r²SCAN + T-matrix and Boltzmann transport run on zinc blende gallium antimonide, Ta-on-Ga substitution, neutral charge state, spin moment 2 μB, defect density 1×10²⁰ cm⁻³ (remark: this method missed its lab check; leaves out scattering by the defect's spin or reorientation) finished: suppression of the phonon thermal conductivity at 300 K = 48 %, 300 K thermal resistivity rise due to defects = 26 m K/kW
r²SCAN + T-matrix and Boltzmann transport run on zinc-blende InAs (space group F-43m), Ni on In's site, neutral, 3 unpaired electrons, 1e20 defects/cm³ (remark: this method missed its lab check; leaves out scattering by the defect's spin or reorientation; the change in the bonds probably reaches beyond the atoms calculated; the host's gap nearly or wholly closes in this functional) finished: suppression of the phonon thermal conductivity at 300 K = 30 %, 300 K thermal resistivity rise due to defects = 18 m K/kW
r²SCAN + T-matrix and Boltzmann transport run on beta-silicon carbide, Cu-on-Si substitution, charge state -1, 2 unpaired electrons, free-carrier scattering neglected, defect concentration 1 × 10²⁰ cm⁻³ (remark: this method missed its lab check on dopants that give free carriers; the defect's scattering is probably a little low; leaves out scattering by the defect's spin or reorientation; may not be converged in the phonon mesh; rough, as its electronic state depends on the k-points; sensitive to a small gap between the defect's levels) finished: suppression of the phonon thermal conductivity at 300 K = 73 %, 300 K thermal resistivity rise due to defects = 5.3 m K/kW
PBEsol (partly with r²SCAN force constants) + T-matrix and Boltzmann transport run on AlSb (space group F-43m), Cl on Sb's site, neutral, Cl relaxed off the site, like an interstitial beside a vacancy, 1e20 defects/cm³ (remark: the same calculation in r2SCAN missed its lab check; rough, as a distortion around the defect is nearly unstable) finished: suppression of the phonon thermal conductivity at 300 K = 68 %, 300 K thermal resistivity rise due to defects = 51 m K/kW
r²SCAN + T-matrix and Boltzmann transport run on ZnTe (space group F-43m), Sn on Zn's site, neutral, Sn relaxed off the site, like an interstitial beside a vacancy, 1e20 defects/cm³ (remark: this method missed its lab check) finished: suppression of the phonon thermal conductivity at 300 K = 54 %, 300 K thermal resistivity rise due to defects = 66 m K/kW
r²SCAN + T-matrix and Boltzmann transport run on MgO (space group Fm-3m), Sb on Mg's site, charge -1, no free-carrier scattering, 1e20 defects/cm³ (remark: this method missed its lab check on dopants that give free carriers; the defect's scattering is probably a little low; may not be converged in the phonon mesh) finished: suppression of the phonon thermal conductivity at 300 K = 55 %, 300 K thermal resistivity rise due to defects = 22 m K/kW
r²SCAN + T-matrix and Boltzmann transport run on w-aluminum nitride, Ru-on-Al substitution, defect conc. 1E20/cm3, q = -2, 3 unpaired e⁻, directional avg., excl. free-carrier scattering (remark: this method missed its lab check on dopants that give free carriers; the defect's scattering is probably a little low; leaves out scattering by the defect's spin or reorientation) finished: suppression of the phonon thermal conductivity at 300 K = 69 %, 300 K thermal resistivity rise due to defects = 6.5 m K/kW
HSE06 (partly with r²SCAN force constants) + T-matrix and Boltzmann transport run on monoclinic ZrO2 (space group P21/c), H on O's site, threefold O site, charge -1, no free-carrier scattering, 1e20 defects/cm³, averaged over directions (remark: the same calculation in r2SCAN missed its lab check on dopants that give free carriers; the defect's scattering is probably a little low; the change in the bonds probably reaches beyond the atoms calculated; the host's anharmonic force constants fit less well than usual) finished: suppression of the phonon thermal conductivity at 300 K = 14 %, 300 K thermal resistivity rise due to defects = 16 m K/kW